Sn3Ge2Pb7 (Cm) by PBEsol -> formation energy per atom 0.25 eV atom⁻¹
NaPbIrH6 (P3m1) by RPA@r2SCAN -> formation energy per atom -0.07 eV atom⁻¹
AgMnAlTe3 (P1) by optB86b-vdW (remark: doubtful: it includes the strain energy of another functional's geometry) -> formation energy per atom -0.18 eV atom⁻¹
In2AlGaTeSe3 (Cm) by LDA (remark: doubtful: it includes the strain energy of another functional's geometry) -> formation energy per atom -0.42 eV atom⁻¹
HgZn4S2Se3 (R3m) by PBEsol -> formation energy per atom -0.60 eV atom⁻¹
Ag2ZnPbS4 (I-4) by HSE06 -> formation energy per atom -0.36 eV atom⁻¹
TaRh2Cu (Fm-3m) by SevenNet-l3i5 (machine-learned potential) -> formation energy per atom -0.46 eV atom⁻¹
BeInAlSe3S (P1) by HSE06 -> formation energy per atom -0.90 eV atom⁻¹
Pb4CdTe5 (I4/mmm) by MACE-MPA-0 (machine-learned potential) -> formation energy per atom -0.40 eV atom⁻¹
KAgSnCl6 (P312) by r2SCAN -> formation energy per atom -1.31 eV atom⁻¹
barium fluorosilicate (Fm-3m) by MS-PBEl -> formation energy per atom -3.41 eV atom⁻¹ [lab value: BaSiF6 (R-3m): formation enthalpy -2894 kJ/mol (298 K)]
LiMgPdSn-type CrFeCoGe by LDA -> formation energy per atom -0.14 eV atom⁻¹
Al3BN4 (R3m) by r2SCAN+rVV10 -> formation energy per atom -1.35 eV atom⁻¹
niobium gallium carbide (R3m) by r2SCAN -> formation energy per atom -0.63 eV atom⁻¹
Ti4Co2Al5Ga (I4/mmm) by PET-OMat-S (machine-learned potential) -> formation energy per atom -0.48 eV atom⁻¹
MoSeTe (Pm) by RPA@r2SCAN -> formation energy per atom -0.52 eV atom⁻¹
CaLa2AlO (P4/mmm) by PBEsol -> formation energy per atom -1.34 eV atom⁻¹
MoPt2Au (P4/mmm) by LDA -> formation energy per atom -0.25 eV atom⁻¹
Sc2SnS4 (R-3m) by LDA (remark: doubtful: it includes the strain energy of another functional's geometry) -> formation energy per atom -0.96 eV atom⁻¹
Hf2TaReS4Se4 (C2/m) by vdW-DF (remark: doubtful: it includes the strain energy of another functional's geometry) -> formation energy per atom -1.02 eV atom⁻¹
In3Ga2As4P (R3m) by r2SCAN -> formation energy per atom -0.39 eV atom⁻¹
full-Heusler Ba2AuSb by PBEsol -> formation energy per atom -0.90 eV atom⁻¹
Cu3InSb (P-6m2) by r2SCAN+rVV10 -> formation energy per atom 0.13 eV atom⁻¹
Mn3Ir (Pm-3m) by LAK -> formation energy per atom -0.19 eV atom⁻¹
Cd4HgSeTe4 (I-4m2) by HSE06 -> formation energy per atom -0.56 eV atom⁻¹
Ti2Cr (Cmcm) by SOGGA -> formation energy per atom 0.06 eV atom⁻¹
BaAu2PbTe4 (I222) by PBEsol (remark: doubtful: it relaxed to a cell whose proportions differ from the given one's by over 8%) -> formation energy per atom -0.44 eV atom⁻¹
YTiAg4 (Cmmm) by HSE06 (remark: doubtful: it includes the strain energy of another functional's geometry) -> formation energy per atom -0.13 eV atom⁻¹
CsZnTlF4 (I4mm) by r2SCAN -> formation energy per atom -2.54 eV atom⁻¹
B3AlN2As2 (Cm) by TM -> formation energy per atom -0.20 eV atom⁻¹
MgCd4Se2Te3 (I-4m2) by SevenNet-0 (machine-learned potential) -> formation energy per atom -0.66 eV atom⁻¹
AlSiO3 (P-31m) by vdW-DF-cx (remark: doubtful: it includes the strain energy of another functional's geometry) -> formation energy per atom -2.93 eV atom⁻¹